Simulation summary

Compound, Symmetry, Case, Method, Remark, Result
IrSi (iridium monosilicide), Pnma, "vacancy-mediated migration of gallium, substitutional on the Si site, paired with a Si vacancy, b < a < c setting", r²SCAN, not checked against measurements, solute-vacancy binding energy (positive if they attract) 0.15 eV
perovskite BaZrO3 with 1 La for Ba and 1 Li for Ba in 8 formula units, -, "lowest arrangement found, stress-free, space group Pm, pseudocubic axes a ≤ b ≤ c", LDA, not checked against measurements, lattice constant a 4.108 Å; lattice constant b 4.109 Å; lattice constant c 4.144 Å; volume per formula unit 69.94 Å³; mean bond angle at the anions that join octahedra 164.5 degrees
AgCl(100), -, "reaction Ag* + DME(g) → Ag(DME)* (DME = 1,2-dimethoxyethane) at a top Ag atom (originally bonded to 4 Cl), 1.81 nm² cell", RPBE//r²SCAN+rVV10, "not checked against measurements; the whole slab distorted, so it may not be the real surface", reaction energy of the ligand's uptake 0.41 eV
germanium monovacancy near the interface of GeO2 with the (001) face of germanium, -, "0.9 Å into the Ge from interface 1, at a site bonded to 2 Ge + 2 O", TASK, one site in one model; the defect moves or rebonds away from this site; includes a wider rearrangement of the stack; not converged with the cell's size; the same calculation in HSE06 missed its lab check, transition level above valence band of Ge (0/-2) 0.64 eV
Ga-Zn-O in the amorphous phase (Ga:Zn at. ratio 1:2), -, "Zn atom (bonded to 3 O and 1 H; to 4 O without the defect; 1.90 Å from the defect) at an O vacancy holding one H (charge -1; as H on metal; the missing O was bonded to 1 Ga and 3 Zn; nearest metals Zn at 1.8 Å, Zn at 1.9 Å, Ga at 2.3 Å, Zn at 2.4 Å and Zn at 3.3 Å)", r²SCAN, "such values missed their lab check; a learned potential made the glass; metals trap two of the electrons, and in HSE06 such forms are almost never as stable as charge +1; includes a lasting rearrangement of the glass", quadrupole coupling C_Q of ⁶⁷Zn 31.9 MHz; field-gradient asymmetry η 0.49
reaction AlH3(N(CH3)3)* → AlH3* + N(CH3)3* on Al-terminated Al3Ti(110) precovered with 7.1 Br per nm², -, surface cell area 1.4 nm², r²SCAN+rVV10//rev-vdW-DF2, "the same calculation in rev-vdW-DF2 missed its lab check on clean surfaces' barriers; the surface itself rearranges; the layer rearranges into a lower form than its reference; the search may have missed a lower arrangement of the layer; may include a further rebuilding of the surface; only an estimate, as no saddle converged", "energy of the transition state relative to the gas-phase reactant 0.25 eV; energy of the transition state less that on the clean surface, both relative to the gas 1.23 eV"
H in place of one Cu atom 2.5 Å below the Cu(110) surface, -, "H sits at the side of the vacancy, whose formation is included", RPBE on rescaled rev-vdW-DF2 geometries, the same calculation in rev-vdW-DF2 missed its lab check on pure metals, "substitution energy (H taken from gaseous ½ H2, Cu returned to solid Cu) 1.23 eV; segregation energy (from the like site 3.7 Å deep, negative if this site is favored) -0.08 eV"
cubic scandium(III) oxide, -, "W_Sc, Wyckoff 8a site, 6-fold coordinated by O, mean neighbour distance 2.12 Å", r²SCAN, the spin is unsure, unpaired electrons (charge -2) 1
V_O–2H complex near the interface of a-SiO2 on a-InGaZnO4, -, "within non-crystalline InGaZnO4, 6.3 Å from interface no. 2", HSE06, one site in one model; an unsure charge correction; a lower structure may be missing; includes a wider rearrangement of the stack; its depth differs with its charge; not checked against measurements, binding energy (positive if bound) relative to 2 free H atoms (charge +2 before and after) 5.22 eV
bare Ru(0001) surface, -, "band of the C-O stretch of CO bonded to W (the lower in wavenumber of 2 such; 2 modes per cell) at the reacting site before the step W(CO)5* → W(CO)4* + CO* (earlier: W(CO)6 dissociates at its bond to CO), cell area 1.0 nm²", PBEsol, not checked against measurements, "infrared intensity (per cell, field normal to the surface) 9.2 km/mol"
adsorbed N2O on a bare monoclinic HfO2 (001) surface, -, "molecular adsorbate, areal density 0.95 nm⁻²", r²SCAN+rVV10, "the surface is metastable, as it has a lower form", net Bader charge on the adsorbate -0.65 e; vacuum level shift on adsorption 0.24 eV
reaction Si2Cl6* → 2 SiCl3* on Ni/Si-terminated NiSi(111) precovered with 1.9 acac per nm², -, "1.54 nm² cell, acac: acetylacetonate", optB88-vdW//rev-vdW-DF2, the same calculation in rev-vdW-DF2 missed its lab check on clean surfaces' barriers; DFT didn't follow the whole path; further bonds break past the saddle, activation barrier from the adsorbed reactant 1.12 eV; energy of the transition state relative to the gas-phase reactant 0.25 eV
P63mc phase of AlN incorporating 3.0×10²¹ Se atoms per cm³ in place of 6.25% of its N atoms, -, "neutral dopants in a periodic supercell, undoped r2SCAN lattice parameters, without SOC", TASK on r²SCAN geometries, not checked against measurements; the structure may be peculiar to so small a cell, magnetic moment per dopant 1 μB; magnetic moment on Se 0.00 μB; magnetic moment on Se's neighbors 0.26 μB
monoclinic ZrO2, P21/c, "Cl on O's site next to F on O's site, charge -1, spin 1/2, on the O site with 3 Zr at a mean 2.09 Å and the O site with 3 Zr at a mean 2.09 Å, about C1 symmetry, nucleus: F with 3 Zr at 2.16 to 2.35 Å, part of the defect, 4.63 Å from the atom with the most spin", r²SCAN on HSE06 geometries, this charge is never the stable one, net spin on the atom (in its Voronoi cell) 0.002 electrons
Fe on Mo's site beside a vacancy of Te in free-standing monolayer 2H-MoTe2, -, -, HSE06, "a hybrid suits the metal reservoir poorly; a lower bound, as the guest's own compounds aren't counted; not checked against measurements", "formation energy when neutral (Mo-rich, with Fe from bcc Fe) 2.99 eV; formation energy when neutral (Te-rich, with Fe from bcc Fe) 2.49 eV"
formation of Ir(acac)* and CH3C(O)CHC(CH2)O* from the adsorbed acetylacetonato complex Ir(CH3C(O)CHC(CH2)O)(acac) on Ir(100), -, acac: acetylacetonate, harmonic transition-state theory on rev-vdW-DF2, "this method missed its lab check on barriers; the barrier may be far too high, as the path may not begin at the reactant's lowest pose", "log10 of the forward rate constant in s⁻¹ (200 °C) 1.5; log10 of the forward rate constant in s⁻¹ (300 °C) 3.9; log10 of the forward rate constant in s⁻¹ (400 °C) 5.5; log10 of the backward rate constant in s⁻¹ (300 °C, per site at unit coverages) 2.5"
amorphous In-Ga-Zn oxide (In:Ga:Zn = 4:2:3), -, "H atom (neighbours Ga at 1.69 Å (which has 4 O), In at 1.91 Å (3 O); nearest O at 2.60 and 2.64 Å) at an O vacancy holding one H (charge 0; as H on metal; the missing O was bonded to 2 In and 1 Zn; nearest metals Zn at 1.9 Å, In at 1.9 Å, In at 2.9 Å, In at 2.9 Å and Ga at 3.2 Å)", HSE06 on r²SCAN geometries, a learned potential made the glass; this form is never the stable one in HSE06, net s spin on the atom (in its PAW sphere) 0.037 electrons
TiSi (titanium monosilicide), Pnma, "In_Ti, chemical-potential range limited by precipitation of the pure elements or by vacancies forming spontaneously, without other compounds as competing phases", r²SCAN, not checked against measurements, "solution energy (Ti-rich, In from bulk In) 4.28 eV; solution energy (Si-rich, In from bulk In) 2.67 eV"
MgO, Fm-3m, "Li on Mg's site next to interstitial H, charge -1, spin 1/2, about C3v symmetry, nucleus: O with 1 H at 1.90 Å and 5 Mg at 1.98 to 2.14 Å, 1.9 Å from the atom with the most spin, mean of 3 alike", r²SCAN on HSE06 geometries, this charge is never the stable one, quadrupole coupling eQVzz/h of ¹⁷O 0.60 MHz; net spin on the atom (in its Voronoi cell) 0.131 electrons
ZrSi2 (zirconium disilicide), Cmcm, "vacancy-mediated migration of ruthenium, on Zr's site, paired with a Zr vacancy, axes c < a < b", optB86b-vdW on r²SCAN geometries, the same calculation in r2SCAN missed its lab check, activation energy of diffusion at a fixed vacancy concentration 3.45 eV
"W(110)-(2×1)-O (θ = 1/2, 3-fold hollow sites)", -, "Hf atom (in Cl3Hf; bonded to 3 Cl, and to 2 O and W of the surface) of the adsorbed product of the step HfCl4 → HfCl3* + Cl*, at a coverage of 0.88/nm²", PBEsol ΔSCF on r²SCAN+rVV10 geometries, "its lab check passed, but had no case like this; its calibration, in a metal, may not carry over; the product may have lower forms; less sure for a transition metal in a compound", "core-level Hf 4f7/2 binding energy (from the Fermi level, calibrated to one measured line) 16.08 eV"
In-Zn-O in the amorphous phase (In:Zn at. ratio 1:3), -, "O atom (bonded to 1 In and 3 Zn; 3.74 Å from the defect) at an O vacancy (charge +2; the missing O was bonded to 2 In and 1 Zn; nearest metals In at 2.4 Å, In at 2.4 Å, Zn at 2.7 Å, Zn at 3.0 Å and Zn at 3.4 Å)", LAK on r²SCAN geometries, such values missed their lab check; a learned potential made the glass, quadrupole coupling C_Q of ¹⁷O 2.66 MHz
In-Zn-O in the amorphous phase (In:Zn at. ratio 5:1), -, "O atom (bonded to 3 In; 3.92 Å from the defect) at interstitial H (charge -1; as H on metal; nearest metals In at 1.8 Å, In at 2.2 Å, In at 2.8 Å, In at 3.0 Å and In at 3.3 Å)", HSE06 on r²SCAN geometries, such values missed their lab check; a learned potential made the glass; the structure isn't a minimum in HSE06; usually not the lowest form at this charge, quadrupole coupling C_Q of ¹⁷O 3.00 MHz
Q³ α-cristobalite SiO2(101) surface (4.9 SiOH nm⁻²), -, "band of the O-H stretch of weakly hydrogen-bonded OH bonded to Si (the lower in wavenumber of 2 such; 2 modes per cell) at the reacting site before the step O-H* + SiMe2(NMe2)2 → O-SiMe(NMe2)2* + CH4, cell area 1.6 nm²", rev-vdW-DF2, such values missed their lab check in r2SCAN+rVV10, harmonic wavenumber (intensity-weighted mean) 3539 cm-1